Computed values

chalcopyrite CuInSe2 (I-42d)
functional: r2SCAN+rVV10
calculated density: 5.77 g/cc
cohesive energy per atom: 3.58 eV per atom
D(E_F): 0.002 per eV per atom
lab value: density 5.89 g/cm³ (chalcopyrite), cohesive energy 3.239 eV per atom (mass spectrometry)